DFT results

tetragonal Si₂GeSn [P-4m2, #115], +2% biaxial strain in the (001) plane, other dimensions held; DFT (PBEsol); mean nearest-neighbour distance: 2.503 Å; shortest Si–X distance (X in the first shell): 2.473 Å; longest Si–neighbour distance in the first coordination sphere: 2.593 Å